First-principles data

AM05 run on YWO4 (Cmmm), -2% biaxial strain in the (001) plane finished: calculated bandgap energy = 0.00 eV
HSE run on SrCaCdAsSb (Cmc2_1) finished: calculated minimum direct band gap = 1.185 eV
HSE run on Mg2ZnC3N6 (C2/m), at 8 GPa finished: mean atomic volume = 10.0 Å3/atom
SG4 run on CsRb2P (Fm-3m) finished: lowest zone-center optical phonon frequency (negative if imaginary) = 57.71 1/cm, n_e − n_o = 0.000
GGA-PBEsol run on Sr2NiCuP2 (P-6m2) finished: ΔH_f = -0.88 eV/atom
GGA-PBEsol run on Ca3ZnO (Pm-3m) finished: isotropically averaged Drude plasma energy = 3.659 eV, orientationally averaged ρλ figure of merit = 16.66 10⁻¹⁶ Ω m², Poisson's ratio (Hill) = 0.224, polycrystalline longitudinal sound velocity = 5.603 km/s, speed of sound (shear waves, polycrystal) = 3.340 km/s, elastic Debye temperature θ_D = 395.0 K
SevenNet-l3i5 (machine-learned potential) run on BaNb2O6 (C2/m) finished: ΔH_f = -2.74 eV/atom
optB86b-vdW run on CrMo2Ir6Zn3 (Cmmm) finished: density of electronic states g(E) within roughly 0.4 eV on either side of the Fermi level = 0.588 states/eV per atom
B3PW91 run on CuHgGaTe3 (Cm) finished: calculated bandgap energy = 0.75 eV
r2SCAN+rVV10 run on ZrPtS3Te (P3m1) (remark: without LO-TO splitting) finished: highest Γ-point phonon frequency = 338 1/cm
SCAN run on Y2AsTe (R-3m) finished: density of electronic states g(E) within roughly 0.2 eV on either side of the Fermi level = 0.368 states/eV per atom, Fermi velocity averaged over the Fermi surface = 6.248 10⁵ m/s
MS-PBEl run on ordered SrMg0.5Zn0.5 (Cmmm) finished: density of electronic states g(E) within roughly 0.4 eV on either side of the Fermi level = 0.795 states/eV per atom
r²SCAN run on chalcopyrite ZnSnP2 (I-42d) finished: mean atomic volume = 22.6 Å3/atom
rMGGAC run on SrNbO2 (R-3m) finished: density of electronic states g(E) within roughly 0.4 eV on either side of the Fermi level = 0.437 states/eV per atom
DD-RSH-CAM run on ordered ZrTa0.5Nb0.5O4F (P2), +1.5% biaxial strain in the (001) plane finished: calculated bandgap energy = 6.26 eV
DFT-LDA run on LaSeCl (Pmmn) (remark: doubtful: the cell is unstable against strain in DFT) finished: bulk modulus = 55 GPa
r²SCAN run on CdAgCl3 (P-31m), on the lattice of MgAgCl3 (remark: without LO-TO splitting) finished: highest Γ-point phonon frequency = 264 1/cm
DSH run on RbAgSc2S4 (P-6m2), on the lattice of RbKSc2S4 finished: calculated bandgap energy = 3.41 eV
HSE run on RuCoNiAl3 (P4mm), -1% biaxial strain in the (110) plane finished: density of electronic states g(E) within roughly 0.2 eV on either side of the Fermi level = 0.194 states/eV per atom, E_strained − E_unstrained = 3.303 meV/atom, mean in-plane stress (negative in compression) = -4.510 GPa
GGA-PBEsol run on La2MgZnN (P4/mmm) finished: lowest zone-center optical phonon frequency (negative if imaginary) = 47.86 1/cm
ωB97X run on Rb2MgI4 (I4/mmm), on the lattice of Cs2MgI4 finished: calculated minimum direct band gap = 8.163 eV
DFT-LDA run on ordered Ge0.5Sn0.5TaC (I-4m2) finished: ΔH_f = 0.76 eV/atom
mBEEF run on L12 AgCu3 (Pm-3m) finished: mean atomic volume = 12.9 Å3/atom
SOGGA run on BaRh3Ga2 (P6/mmm) finished: density of electronic states g(E) within roughly 0.2 eV on either side of the Fermi level = 0.450 states/eV per atom
GGA-PBEsol run on TaPd (P4/nmm), -1.5% biaxial strain in the (001) plane finished: density of electronic states g(E) within roughly 0.2 eV on either side of the Fermi level = 0.541 states/eV per atom, E_strained − E_unstrained = 7.448 meV/atom, mean in-plane stress (negative in compression) = -4.780 GPa
HISS+SOC run on disodium cyanamide (C2/m) finished: calculated minimum direct band gap = 5.383 eV
r2SCAN0+SOC run on Y2LuAlO6 (R-3), +1% biaxial strain in the (10-10) plane finished: calculated bandgap energy = 6.97 eV
rVV10 run on Cu2SnCl6 (R3) finished: m_h* (harmonic average over directions) = 3.235 mₑ, Voigt–Reuss–Hill shear modulus = 8.49 GPa, polycrystalline Young's modulus (Hill) = 22.43 GPa, elastic stiffness coefficient c11 = 43.73 GPa, elastic stiffness coefficient c12 = 20.43 GPa
GW (G₀W₀@r2SCAN) run on BeCd5S4Se2 (Cm) finished: calculated bandgap energy = 2.23 eV
PET-MAD-S 1.6 (machine-learned potential) run on ZnHgIn2F10 (P-1) finished: ΔH_f = -2.46 eV/atom
r2SCAN+rVV10 run on Y2OSeF2 (R-3m) finished: conduction-band effective mass = 1.07 mₑ
DFT-LDA run on GaBP2 (P-4m2), -1.6% uniaxial strain along [100] finished: mean atomic volume = 15.2 Å3/atom